First-principles data

PBEsol ΔSCF on r2SCAN+rVV10 geometries run on hydroxylated monoclinic HfO2(-111), with 2.3 terminal OH and 2.3 bridging OH per nm², C atom (in C12H30N4W; bonded to 3 H and C; 2.4 Å above the adsorbate-free surface's top heavy atom; one of 3 alike) of reacted W(NtBu)2(NMe2)2 (turned into C12H31N4OW (with OH from the slab, on Hf and O)), coverage 0.57 per nm² (remark: not checked against measurements; other products may be lower) finished: core-level C 1s binding-energy shift (relative to C bonded to 3 H and C in gaseous W(NtBu)2(NMe2)2) = -0.59 eV
HSE06 ΔSCF on r2SCAN+rVV10 geometries run on bare α-quartz SiO2(0001), closed by siloxane bridges, C atom (bonded to 3 H and Al; one of 2 alike) of intact adsorbed AlMe2(OiPr), coverage 0.70 per nm² (remark: not checked against measurements) finished: ΔE_B(C 1s) relative to gaseous Me2AlOiPr (reference C bound to 3 H and Al) = -0.56 eV
HSE06 ΔSCF on r2SCAN+rVV10 geometries run on Cl-terminated Si(100)-(2×1) (one Cl per dimer atom), C atom (in C13H17HfO; bonded to H, 2 C and Hf; one of 8 alike) of reacted Hf(MeCp)2Me(OMe) (split into C13H17ClHfO (with Cl from the slab, with no bond to the surface) and CH3 (on Si)), surface coverage 0.42 nm⁻² (remark: not checked against measurements; other products may be lower) finished: core-level C 1s binding-energy shift (relative to C bonded to H, 2 C and Hf in gaseous Hf(MeCp)2Me(OMe), a mean over 8 such atoms) = -0.45 eV
HSE06 ΔSCF on r2SCAN+rVV10 geometries run on OH-terminated α-Al2O3(0001) with terminal and bridging OH densities of 5.1 and 5.1 nm⁻², respectively, C atom (bonded to H, N and C; one of 2 alike) of intact adsorbed pyridine, surface coverage 0.73 nm⁻² (remark: not checked against measurements; a bond of the surface opens) finished: C 1s chemical shift relative to C bonded to H, N and another C in gas-phase pyridine = 0.85 eV
PBEsol ΔSCF on r2SCAN+rVV10 geometries run on (2×2)-O/Ru(0001) (0.25 ML, hcp hollow), C atom (bonded to 3 H and C; one of 2 alike) of intact adsorbed iPrOH, surface coverage 0.99 nm⁻² (remark: not checked against measurements; the hole is probably overscreened in this small cell) finished: core-level C 1s binding-energy shift (relative to C bonded to 3 H and C in gaseous iPrOH, a mean over 2 such atoms, after adding the adsorbate-free surface's work function) = -0.31 eV